First-principles data

gaseous NiH(NH2)Cl2 was studied in PW6B95-D3(BJ)//ωB97X-V (remark: spin-contaminated; a species has a lower, rearranged form), where its spin-splitting energy E(S = 1) − E(S = 0) equals 16.0 kJ/mol.